Simulation summary

With DFT (r2SCAN), we obtain for a neutral C vacancy in a sheet of CBiO3 (40-atom cell, from the pure elements) (remark: doubtful) a formation energy of 8.51 eV.